Computed values

Q: What does DD-RSH-CAM give for a substitutional molybdenum impurity at the zinc site (Mo_Zn) in MgZn3Se4 in P-43m (alloy with an ordered atomic arrangement)?
A: The distance from the Mo atom to its nearest neighbour, Se (charge +2) is 2.44 Å, the displacement of the Mo atom from the lattice site (charge +2) is 0.01 Å, the distance from the Mo atom to its nearest neighbour, Se (charge +1) is 2.50 Å, the displacement of the Mo atom from the lattice site (charge +1) is 0.05 Å, the distance from the Mo atom to its nearest neighbour, Se (charge 0) is 2.56 Å and the displacement of the Mo atom from the lattice site (charge 0) is 0.17 Å.

Q: What does r²SCAN+rVV10 give for molybdenum at an interstitial site (Mo_i) in cristobalite-like germanium diselenide in I-42d (remark: this charge state isn't settled)?
A: The distance from the Mo atom to its nearest neighbour, Se (charge -2) is 2.45 Å and the distance from the Mo atom to its nearest neighbour, Se (charge -3) is 2.49 Å.